{"formula": "Cu3AsTe4", "sg": "I-42m", "xc": "DFT-r2SCAN", "formation energy [eV per atom]": -0.07}
{"formula": "WGe2", "sg": "I4/mmm", "xc": "SCAN", "remark": "doubtful: it includes the strain energy of another functional's geometry", "formation energy [eV per atom]": 0.06}
{"formula": "SnSSe", "sg": "P2", "xc": "rev-vdW-DF2", "remark": "doubtful: it relaxed to a cell whose proportions differ from the given one's by over 8%", "formation energy [eV per atom]": -0.32}
{"formula": "Zr6O3N", "sg": "R32", "case": "R32 atomic arrangement with 50% mixed pairs", "xc": "SevenNet-l3i5 (machine-learned potential)", "formation energy [eV per atom]": -1.90}
{"formula": "Cs2Ag2HfS4", "sg": "C222", "xc": "DFT-PBEsol", "formation energy [eV per atom]": -1.09}
{"formula": "Cu2CdSnS2Se2", "sg": "C2", "xc": "DFT-HSE06", "formation energy [eV per atom]": -0.51}
{"formula": "Hf2Pt6B", "sg": "Fm-3m", "xc": "SevenNet-l3i5 (machine-learned potential)", "formation energy [eV per atom]": -0.86}
{"formula": "CaPdAgPb2", "sg": "I-4m2", "xc": "DFT-PBEsol", "formation energy [eV per atom]": -0.22}